Calculated properties

We ran PBEsol+DMFT on La2CrCu3P4 in P-4m2 and found that its largest screened d-shell local moment in the paramagnetic phase is 3.702 μB and its maximum instantaneous local moment of a d shell is 3.887 μB. When trigonal CdHg2S4Zn in P3m1 is calculated with HSE06, the ΔEf is -0.50 eV per atom. When trigonal Ge5S5SnTe in P3m1 is calculated with HSE06, the calculated band gap is 0.00 eV. When tetragonal Al2MnV in P4/mmm ((001) in-plane biaxial strain of +1.5%) is calculated with PBEsol, the element-resolved orbital moment for the most magnetic element is 0.027 μB, the elastic strain energy is 1.397 meV/atom and the ⟨σ∥⟩ (tension positive) is 1.775 GPa.